Simulation summary

Q: What does r2SCAN meta-GGA give for Mo₅W₂ in R-3m?
A: The lightness (L*) is 81, the CIELAB a* (+ red, − green) is 1, the yellowness (b*) is -1 and the CIELAB chroma C* is 1.

Task: estimate the r2SCAN meta-GGA result for Ag₅Pd₂Ba₄ in P2/m.
Answer: lightness (L*) 73, CIELAB a* (+ red, − green) 0.00, yellowness (b*) 2 and CIELAB chroma C* 2

Task: estimate the r2SCAN meta-GGA result for BiAu₄Ag₄ in I4/mmm.
Answer: lightness (L*) 87, CIELAB a* (+ red, − green) 0.00, yellowness (b*) 6 and CIELAB chroma C* 6

Task: estimate the r2SCAN meta-GGA result for Cu₃Fe in P-6m2.
Answer: lightness (L*) 81, CIELAB a* (+ red, − green) 2, yellowness (b*) 2 and CIELAB chroma C* 3

Task: estimate the r2SCAN meta-GGA result for SnRhNiMn in F-43m.
Answer: lightness (L*) 72, CIELAB a* (+ red, − green) -4, yellowness (b*) 5 and CIELAB chroma C* 7

Task: estimate the r2SCAN meta-GGA result for HfCoRuIn in F-43m.
Answer: lightness (L*) 76, CIELAB a* (+ red, − green) 3, yellowness (b*) 11 and CIELAB chroma C* 11

Task: estimate the r2SCAN meta-GGA result for AlPtHo in Pnma.
Answer: lightness (L*) 77, CIELAB a* (+ red, − green) 5, yellowness (b*) 2 and CIELAB chroma C* 5

Task: estimate the r2SCAN meta-GGA result for Pt₄Co in I4/mmm.
Answer: lightness (L*) 88, CIELAB a* (+ red, − green) 1, yellowness (b*) 4 and CIELAB chroma C* 4

Q: What does r2SCAN meta-GGA give for Au₂La₂Si₃ in Cmcm?
A: The lightness (L*) is 77, the CIELAB a* (+ red, − green) is 1, the yellowness (b*) is 0.00 and the CIELAB chroma C* is 1.

Task: estimate the r2SCAN meta-GGA result for Dy₂B₄C in Immm.
Answer: lightness (L*) 70, CIELAB a* (+ red, − green) 9, yellowness (b*) 3 and CIELAB chroma C* 9

Task: estimate the r2SCAN meta-GGA result for Ir₃Rh₂V₃ in Immm.
Answer: lightness (L*) 86, CIELAB a* (+ red, − green) 0.00, yellowness (b*) -1 and CIELAB chroma C* 1

Q: What does r2SCAN+rVV10 give for La4SbTeS2 in Imma?
A: The lightness (L*) is 55, the CIELAB a* (+ red, − green) is -3, the yellowness (b*) is -6 and the CIELAB chroma C* is 7.